Computed values

- Zn2SrRb2Se3S (Cm): HLE16 (remark: doubtful) mh* (harmonic average over directions) 1.204 m₀
- PbSrSe2 (R-3m): DFT-PBEsol mh* (harmonic average over directions) 0.320 m₀, shear modulus (VRH average) 27.68 GPa, Hill-averaged Young's modulus 69.95 GPa, elastic constant C11 82.89 GPa, elastic constant C12 25.13 GPa
- Na2KP (Pmmn): PBEsol+D3(BJ) (remark: doubtful: the gap is so narrow that the bands may be inverted) mh* (harmonic average over directions) 0.192 m₀
- Nb2VGa3F18 (P-1): DFT-r2SCAN (remark: doubtful) mh* (harmonic average over directions) 1.051 m₀
- RhKCs2Cl6 (Fm-3m): SG4 mh* (harmonic average over directions) 4.015 m₀
- Al5P4Sb (I-4): SCAN+rVV10 mh* (harmonic average over directions) 0.348 m₀
- Bi4SSe5 (Cm): r2SCAN+D3(BJ) mh* (harmonic average over directions) 0.334 m₀
- ZnCd4S5 (Imm2): DFT-r2SCAN mh* (harmonic average over directions) 0.403 m₀